Computed values

Be₄In₃Al₅S₁₆ in P1; DD-RSH-CAM with spin-orbit coupling; theoretical difference between the lowest direct and fundamental band gaps (E_dir − Eg) in DD-RSH-CAM 0.00 eV
RbAgC₂ in P4/mmm; DD-RSH-CAM with spin-orbit coupling; theoretical difference between the lowest direct and fundamental band gaps (E_dir − Eg) in DD-RSH-CAM 0.21 eV
Cs₄AgH₃ in Pm3̄m; DD-RSH-CAM with spin-orbit coupling; theoretical difference between the lowest direct and fundamental band gaps (E_dir − Eg) in DD-RSH-CAM 0.00 eV
Cs₂SiP₂ in Ibam; DD-RSH-CAM with spin-orbit coupling; theoretical difference between the lowest direct and fundamental band gaps (E_dir − Eg) in DD-RSH-CAM 0.37 eV